formula	theory	remark	theoretical Eg [eV]
the Σ3 (331)/(5 5 11)[1-10] asymmetric tilt grain boundary in diamond-cubic Si	HSE06	from thin grains and few k-points, so it can be tenths of an eV off; the two grains' band edges are offset, which narrows the gap	0.00